Crystal	Symmetry	System	Functional	Remark	Relative energy vs. P-6m2 ordering [meV/atom]
LiPb	Pmmn	-	r²SCAN	doubtful	21.41
MoSSe	P-3m1	-	PBE	doubtful: it includes the strain energy of another functional's geometry	-2.227
HfZrN₂	Pmma	-	PET-OMat-S (machine-learned potential)	-	4.208
GeTiO₄	P6₃mc	-	HSE06	doubtful: it includes the strain energy of another functional's geometry	-11.41
RhCu	Cm	-	LDA	doubtful: it includes the strain energy of another functional's geometry	-45.26
LaIBr	P-3m1	P-3m1 order with 25% unlike pairs	optB88-vdW	doubtful: it includes the strain energy of another functional's geometry	-1.267
NiCu	Pmmn	-	MEAM (force field)	-	-1.782
Ga₂SeS	P-3m1	P-3m1 order with 0% unlike pairs	rev-vdW-DF2	doubtful: it includes the strain energy of another functional's geometry	-0.121
WSSe	P-3m1	-	GFN1-xTB (tight binding)	-	20.91
TaNbC₂	Pmm2	-	PBE	doubtful: it includes the strain energy of another functional's geometry	0.145